Simulation summary

| Compound | Symmetry | Method | Average volume per atom [A^3/atom] |
|---|---|---|---|
| MgSnS2 | R-3m | r2SCAN+rVV10 | 21.1 |
| Ba3Be2Si2 | R-3m | rev-vdW-DF2 | 28.8 |
| CsLaCu4As4 | P4/mmm | DFT (r2SCAN) | 21.2 |
| Sr2ThO4 | Pbam | DFT (r2SCAN) | 17.1 |
| Ta5Tl2Te2 | I4/mmm | DFT (PBEsol) | 22.2 |
| Pt5CuAs | P4/mmm | r2SCAN+rVV10 | 15.3 |
| Mg4As2Te | Fd-3m | r2SCAN+rVV10 | 26.1 |
| Sr5O4Te | Cmcm | DFT (r2SCAN) | 21.9 |
| MgBe6N4 | P-3m1 | DFT (r2SCAN) | 7.6 |
| Cu2Ga2W3MoO16 | P1 | hybrid DFT (HSE06) | 11.0 |
| Sc3InO6 | Ia-3 | hybrid DFT (HSE06) | 12.2 |
| Hf4Zr8C8S5 | R3m | DFT (r2SCAN) | 15.2 |